First-principles data

r2SCAN+rVV10 run on C₁₃H₂₀O₇ (space group P2₁, #4) finished: nearest neighbours (C–H) = 1.08 Å, nearest neighbours (C–O) = 1.21 Å
r2SCAN+rVV10 run on C₅H₅BF₄KNO (space group Pbcm, #57) finished: field gradient Vzz (K) = -1.24 ×10²¹ V/m², field gradient's asymmetry (K) = 0.48, quadrupole coupling size (K) = 1.80 MHz, highest NQR line (K) = 0.935 MHz, field gradient Vzz (B) = -1.41 ×10²¹ V/m², field gradient's asymmetry (B) = 0.14
r2SCAN+U+rVV10 run on Cl₄CuFe (space group P4̄2c, #112) finished: electron density of states mass = 5.8 m_e, effective density of conduction states at 300 K = 3.5e+20 per cm³, distance to the next conduction band of its spin = 0.00 eV, hole mass = 20 m_e, hole density of states mass = 11 m_e, effective density of valence states at 300 K = 9.3e+20 per cm³
DFT-r2SCAN run on AlGa₄Ni₃Y₂ (space group P4̄m2, #115) finished: plasma frequency = 4.68 eV, rms Fermi velocity = 5.06 ×10⁵ m/s, resistivity times mean free path = 12.0 ×10⁻¹⁶ Ω m², lowest plasma frequency = 2.73 eV, highest plasma frequency = 5.40 eV, resistivity times mean free path along best axis = 9.09 ×10⁻¹⁶ Ω m²